Simulation summary

r²SCAN predicts that LaGa3O6 (#61) has a magnetic moment of 0.00 μB per atom.
r²SCAN+U gives MnFeO3 (#12) a bulk modulus of 122 GPa.
r²SCAN predicts that BaZrNbSe5 (P-1) has a formation energy of -1.57 eV per atom.
PBEsol+DMFT at 600 K with a fixed double counting, paramagnetic gives Ni9Sn (#123) (double counting: fixed, bands: pbesol, kelvin: 600) a paramagnet's gap by DMFT of 0.0 eV, a mass enhancement by DMFT of 2.00, an electronic heat capacity coefficient γ by DMFT, per formula unit of 124.7 mJ/(mol K²), a paramagnet's largest lasting local moment along one axis by DMFT of 0.33 μB and a largest instantaneous local moment along one axis by DMFT of 1.05 μB.
r²SCAN predicts that Cr3Al2Ge (#164) has a shear modulus of 35 GPa and a Young's modulus of 94 GPa.
r²SCAN predicts that a ZrWN2(110) slab (#12) has a surface energy of 2.03 J/m².
r²SCAN+U+rVV10 predicts that AlTiS3 (I41/amd) has a magnetic moment of 0.00 μB per atom.
r²SCAN+rVV10 predicts that RuWO6 (#10) has a largest atomic moment of 0.43 μB, a magnetisation of 0.00 T, a size of the spin polarisation at Fermi level of 0.00 % and a lead of parallel spins over the best other order of -17 meV per magnetic atom.
r²SCAN predicts that a CoNiB(210) slab (#62) has a work function of 5.13 eV.
r²SCAN gives Ta4N5 (#87) a magnetic moment of 0.00 μB per atom.
r²SCAN gives Mn2Ti3N5 (#71) a formation energy of -1.39 eV per atom.
r²SCAN predicts that Ca3ZrO5 (#26) has a formation energy of -3.38 eV per atom.
r²SCAN gives HgAs2S4 (#14) a mass that the first step takes up as O2 of 10.0 %.
r²SCAN+rVV10 predicts that Zn2S3 (#33) has a volume of 19.7 Å³ per atom.
r²SCAN+U predicts that RbNiO2 (#122) has a volume of 16.0 Å³ per atom.
r²SCAN+U predicts that Na2FeIrO6 (#14) has a formation energy of -1.34 eV per atom.